Simulation summary

Compound & Symmetry & System & Method & Result & experimental value \\
\hline
Nb$_4$V$_3$Mn$_{11}$ & P4/mmm & - & r²SCAN & maximum atomic magnetic moment μ$_{max}$ 3.62 μB; saturation magnetization 0.07 T; Fermi-level spin polarization magnitude 24 % & - \\
ThCoSi & I41md & - & r²SCAN & calculated density 9.15 g/cm^3; E$_{coh}$ per atom 5.73 eV/atom; density of states at the Fermi energy 0.679 per eV per atom & - \\
rhombohedral BiFeO3 & R3c & - & r²SCAN+rVV10 & calculated density 8.48 g/cm^3; energy above the convex hull of competing phases -2 meV/atom; E$_{coh}$ per atom 4.75 eV/atom & density 8.38 g/cm³ (bulk) \\
Y$_6$Co$_3$Ni & Pmn2$_1$ & double counting: fixed, bands: pbesol, kelvin: 600 & PBEsol+DMFT at 600 K with a fixed double counting, paramagnetic & gap in the paramagnetic DMFT spectral function 0.0 eV; DMFT mass enhancement 1/Z 1.20; γ per formula unit (DMFT) 30.3 mJ/(mol K²); maximum persistent local magnetic moment along one axis in the paramagnetic state (DMFT) 0.20 μB; maximum root-mean-square z component of the instantaneous local moment in DMFT 1.45 μB & - \\